According to r2SCAN, Sr2Ir4InSn3 (P-4m2) has an orbital-resolved DOS at EF for Sr 4d (eV⁻¹ per Sr atom) of 0.32, an orbital-resolved DOS at EF for Ir 5d (eV⁻¹ per Ir atom) of 0.42, an orbital-resolved DOS at EF for In 5s (eV⁻¹ per In atom) of 0.072, an orbital-resolved DOS at EF for In 5p (eV⁻¹ per In atom) of 0.37, an orbital-resolved DOS at EF for Sn 5s (eV⁻¹ per Sn atom) of 0.063 and an orbital-resolved DOS at EF for Sn 5p (eV⁻¹ per Sn atom) of 0.31.
At the r2SCAN level, La2RuRh3Sb4 (P-4m2) shows an orbital-resolved DOS at EF for La 5d (eV⁻¹ per La atom) of 0.77, an orbital-resolved DOS at EF for La 4f (eV⁻¹ per La atom) of 0.11, an orbital-resolved DOS at EF for Ru 4d (eV⁻¹ per Ru atom) of 1.00, an orbital-resolved DOS at EF for Rh 4d (eV⁻¹ per Rh atom) of 0.48, an orbital-resolved DOS at EF for Sb 5s (eV⁻¹ per Sb atom) of 0.058 and an orbital-resolved DOS at EF for Sb 5p (eV⁻¹ per Sb atom) of 0.29.
At the r2SCAN level, Zr4ZnO2 (Cmcm) shows an orbital-resolved DOS at EF for Zr 4d (eV⁻¹ per Zr atom) of 0.60, an orbital-resolved DOS at EF for Zn 3d (eV⁻¹ per Zn atom) of 0.021 and an orbital-resolved DOS at EF for O 2p (eV⁻¹ per O atom) of 0.055.
At the r2SCAN+rVV10 level, Tl2MnCr2Te6 (C2/m) shows an orbital-resolved DOS at EF for Tl 6s (eV⁻¹ per Tl atom) of 0.090, an orbital-resolved DOS at EF for Tl 6p (eV⁻¹ per Tl atom) of 0.17, an orbital-resolved DOS at EF for Mn 3d (eV⁻¹ per Mn atom) of 0.30, an orbital-resolved DOS at EF for Cr 3d (eV⁻¹ per Cr atom) of 0.21, an orbital-resolved DOS at EF for Te 5s (eV⁻¹ per Te atom) of 0.017 and an orbital-resolved DOS at EF for Te 5p (eV⁻¹ per Te atom) of 0.42.
At the r2SCAN level, CrCo2Ru (P4/mmm) shows an orbital-resolved DOS at EF for Cr 3d (eV⁻¹ per Cr atom) of 0.56, an orbital-resolved DOS at EF for Co 3d (eV⁻¹ per Co atom) of 0.77 and an orbital-resolved DOS at EF for Ru 4d (eV⁻¹ per Ru atom) of 0.48.
According to r2SCAN, Sc3Nb (I4/mmm) has an orbital-resolved DOS at EF for Sc 3d (eV⁻¹ per Sc atom) of 0.56 and an orbital-resolved DOS at EF for Nb 4d (eV⁻¹ per Nb atom) of 0.74.
At the r2SCAN+U+rVV10 level, MnCrBr6 (C2/m) shows an orbital-resolved DOS at EF for Mn 3d (eV⁻¹ per Mn atom) of 0.83, an orbital-resolved DOS at EF for Cr 3d (eV⁻¹ per Cr atom) of 0.083 and an orbital-resolved DOS at EF for Br 4p (eV⁻¹ per Br atom) of 0.52.
According to r2SCAN, TlMo6S8 (R-3) has an orbital-resolved DOS at EF for Tl 6s (eV⁻¹ per Tl atom) of 0.076, an orbital-resolved DOS at EF for Tl 6p (eV⁻¹ per Tl atom) of 0.16, an orbital-resolved DOS at EF for Mo 4d (eV⁻¹ per Mo atom) of 1.13 and an orbital-resolved DOS at EF for S 3p (eV⁻¹ per S atom) of 0.34.
At the r2SCAN+rVV10 level, Y8As3Se4 (C2/m) shows an orbital-resolved DOS at EF for Y 4d (eV⁻¹ per Y atom) of 0.61, an orbital-resolved DOS at EF for As 4s (eV⁻¹ per As atom) of 0.003, an orbital-resolved DOS at EF for As 4p (eV⁻¹ per As atom) of 0.086 and an orbital-resolved DOS at EF for Se 4p (eV⁻¹ per Se atom) of 0.058.
According to r2SCAN, Ba2MgAg6In (C2/m) has an orbital-resolved DOS at EF for Ba 5d (eV⁻¹ per Ba atom) of 0.81, an orbital-resolved DOS at EF for Ag 4d (eV⁻¹ per Ag atom) of 0.044, an orbital-resolved DOS at EF for In 5s (eV⁻¹ per In atom) of 0.071 and an orbital-resolved DOS at EF for In 5p (eV⁻¹ per In atom) of 0.71.
At the r2SCAN level, Y11Ni4Zn9 (Cmmm) shows an orbital-resolved DOS at EF for Y 4d (eV⁻¹ per Y atom) of 0.92, an orbital-resolved DOS at EF for Ni 3d (eV⁻¹ per Ni atom) of 0.28 and an orbital-resolved DOS at EF for Zn 3d (eV⁻¹ per Zn atom) of 0.010.
At the r2SCAN level, CuGa2Al6 (Immm) shows an orbital-resolved DOS at EF for Cu 3d (eV⁻¹ per Cu atom) of 0.071, an orbital-resolved DOS at EF for Ga 4s (eV⁻¹ per Ga atom) of 0.050, an orbital-resolved DOS at EF for Ga 4p (eV⁻¹ per Ga atom) of 0.14 and an orbital-resolved DOS at EF for Al 3p (eV⁻¹ per Al atom) of 0.17.